Compound & Space group & Case & Theory & Energy of substitution [eV] \\
\hline
Bi$_2$Sb$_4$STe$_8$ & P1, No. 1 & As incorporated on the Bi sublattice ($\mathrm{As_{Bi}}$) (next to 2 S and 4 Te), 1 of 4 replaced & r²SCAN+D4 & 0.77 \\